{"formula": "Si2CSn", "sg": "I-42d, #122", "xc": "DFT (LDA)", "elastic constant C44 [GPa]": 105.6, "highest zone-centre vibration of the computed cell [cm⁻¹]": 683.1, "Poisson's ratio (Hill average)": 0.226, "longitudinal speed of sound in a polycrystal [km/s]": 6.917, "transverse speed of sound in a polycrystal [km/s]": 4.118, "elastic Debye temperature [K]": 536.2}
{"formula": "InAlO3", "sg": "Cm, #8", "xc": "PBE+D3(BJ)", "electron effective mass [m_e]": 0.26}
{"formula": "TiSn3S4Se4", "sg": "C2/m, #12", "xc": "DFT (LDA)", "density of states within about 0.4 eV of the Fermi level [states/eV per atom]": 0.338}
{"formula": "AlN", "sg": "F-43m, #216", "case": "neutral N_i center, 54 atoms per supercell", "xc": "DFT-PBEsol", "remark": "doubtful", "net spin moment of the cell [μB]": 1}